Simulation summary

formula	symmetry	method	result
K4Er3ScO8	R-3m	DFT (r2SCAN)	m_n* parallel to the (001) plane 0.81 m_0; effective electron mass in the c direction 0.84 m_0
ThP2N4	C2	DFT (r2SCAN)	effective electron mass along a* 1.1 m_0; electron mass parallel to the b-axis 2.5 m_0; effective electron mass in the c direction 4.6 m_0
monoclinic CsNaN2O6	#15	DFT (r2SCAN)	electron effective mass at 3° from [101] 3.8 m_0; electron mass parallel to the b-axis 4.5 m_0; electron effective mass at 11° from [10−1] 13 m_0
K4ZnP2	R-3m	r²SCAN+rVV10	m_n* parallel to the (001) plane 0.32 m_0; effective electron mass in the c direction 0.27 m_0
tetragonal Rb2CsAsS4	#121	r²SCAN+rVV10	m_n* parallel to the (001) plane 1.0 m_0; effective electron mass in the c direction 0.94 m_0
rhombohedral CsFeC2O6	#148	r²SCAN+U	m_n* parallel to the (001) plane 5.0 m_0
triclinic C10H10N2NaO4ReS2	#2	r²SCAN+rVV10	electron effective mass at 2° from the c axis 3.7 m_0; electron effective mass m* along a direction tilted 5° from the reciprocal axis b* 30 m_0
tetragonal Li7AsN4	#137	DFT (r2SCAN)	m_n* parallel to the (001) plane 0.36 m_0; effective electron mass in the c direction 1.2 m_0
monoclinic C12H8AgN2O4	#14	r²SCAN+rVV10	effective electron mass in the c direction 15 m_0; electron mass parallel to the b-axis 42 m_0
monoclinic UEr2Ca3N6	#12	DFT (r2SCAN)	effective electron mass along c* 3.3 m_0; electron mass parallel to the b-axis 3.7 m_0; a-axis electron effective mass 7.4 m_0
orthorhombic Li7N4H5	#33	DFT (r2SCAN)	electron mass parallel to the b-axis 0.54 m_0; a-axis electron effective mass 0.55 m_0; effective electron mass in the c direction 0.58 m_0
rhombohedral Cd2BiAcO6	#146	DFT (r2SCAN)	m_n* parallel to the (001) plane 0.29 m_0; effective electron mass in the c direction 0.34 m_0
triclinic C12H22N4O10	#2	r²SCAN+rVV10	effective electron mass along a direction 2° from [010] 3.8 m_0; effective mass of electrons at an angle of 23° to the normal of the (100) plane 26 m_0
orthorhombic Ca(N3)2 (calcium azide)	#70	DFT (r2SCAN)	a-axis electron effective mass 0.61 m_0; electron mass parallel to the b-axis 0.77 m_0; effective electron mass in the c direction 2.5 m_0
triclinic SrInBF6	#1	r²SCAN+rVV10	m_e* at 2° from a 0.49 m_0; electron effective mass at 21° from [01−1] 2.1 m_0; electron effective mass at 11° from [1−1−1] 3.2 m_0
monoclinic YErNa2Se4	#10	r²SCAN+rVV10	electron effective mass m_e* at 5° from the (001) normal 0.71 m_0; effective mass of electrons in the plane perpendicular to that direction 0.47 m_0
orthorhombic AuKH2	#62	DFT (r2SCAN)	electron mass parallel to the b-axis 0.29 m_0; a-axis electron effective mass 0.62 m_0; effective electron mass in the c direction 2.3 m_0
monoclinic Co2AgKCl6	#15	r²SCAN+U+rVV10	electron effective mass m_e* at 2° from the (001) normal 22 m_0; electron mass parallel to the b-axis 38 m_0; m_e* at 2° from a 40 m_0
tetragonal Zn2TlK2F7	#139	DFT (r2SCAN)	m_n* parallel to the (001) plane 0.63 m_0; effective electron mass in the c direction 0.66 m_0
Hf3Sn2S8	C2/m	DFT (r2SCAN)	electron mass parallel to the b-axis 0.35 m_0; m_e* at 5° from a 0.51 m_0; electron effective mass m_e* at 5° from the (001) normal 2.6 m_0
monoclinic ZnCdTe2	#8	r²SCAN+rVV10	effective mass of electrons at an angle of 12° to the normal of the (100) plane 0.10 m_0; electron mass parallel to the b-axis 0.12 m_0; electron effective mass at 12° from the c axis 0.13 m_0
hexagonal Ba7H12Br2	#174	DFT (r2SCAN)	m_n* parallel to the (001) plane 6.1 m_0; effective electron mass in the c direction 0.70 m_0
rhombohedral Rh2CaTeO6	#146	DFT (r2SCAN)	m_n* parallel to the (001) plane 1.5 m_0; effective electron mass in the c direction 1.4 m_0
orthorhombic Zr2ON2	#62	DFT (r2SCAN)	a-axis electron effective mass 0.59 m_0; effective electron mass in the c direction 0.62 m_0; electron mass parallel to the b-axis 1.3 m_0